Formula, Method, Remark, Result
tetragonal ZrO2 (001)/cubic SrN2O6 (100), r2SCAN+rVV10, -, work of separation 0.65 J/m²; shortest distance across 2.43 Å; interface dipole -0.33 eV
monoclinic HfZrO4 (001)/cubic TaC (100), r2SCAN+rVV10, this method missed its lab check, static permittivity of the film's bulk crystal along the normal 19.9; electronic permittivity of the film's bulk crystal along the normal 4.82
rock-salt ThP (100)/tetragonal ZrO2 (001), r2SCAN+rVV10, -, shortest distance across 2.32 Å; interface dipole -1.05 eV
Li (110)/CaF2 (110) interface, r2SCAN+rVV10, this method failed a lab check: a work of adhesion's change between two substrates, work of separation 0.87 J/m²; work of adhesion (at most twice the metal's surface energy) 0.87 J/m²; contact angle 54 degrees
"Sc5Si3 on top of Si (100), with W segregation", r2SCAN with HSE06 band edges, this method failed its lab check, electron barrier 0.24 eV; hole barrier 0.88 eV
Nb(110) on CaO(110) (rock salt structure), r2SCAN+rVV10, this method failed a lab check: a work of adhesion's change between two substrates, work of separation 2.17 J/m²; work of adhesion (at most twice the metal's surface energy) 2.17 J/m²; contact angle 97 degrees
VIr on AlGaN2(0001), r2SCAN with HSE06 band edges, this method failed its lab check, electron barrier 2.01 eV; hole barrier 2.18 eV
cubic TiIr3 (100)/triclinic CaGe2O5 (010), r2SCAN+rVV10, -, shortest distance across 1.93 Å; interface dipole 0.09 eV
cubic CaTe (100) with a scheelite-type ZrGeO4 (001) overlayer, r2SCAN+rVV10 with HSE06 band edges, -, valence offset (film less substrate) -4.01 eV; conduction offset (film less substrate) -0.21 eV
MgSe–ZnSe0.75Te0.25 heterointerface on InP(001), HSE06+SOC, -, electron barrier from the first layer into the second -0.408 eV; hole barrier from the first layer into the second -1.292 eV; calculated first layer's gap 3.524 eV; calculated second layer's gap 1.824 eV
tetragonal MoSi2 (001)/hexagonal CuI (11-20), r2SCAN+rVV10 with HSE06 band edges, this method failed a lab check: a barrier's change between two metals on one substrate, electron barrier 2.07 eV; hole barrier 0.53 eV
"largely disordered NbNi/a-Al2O3, with 4.5 O/nm² at the interface", r²SCAN, a learned potential made the glass, work function of the parted electrode 4.255 eV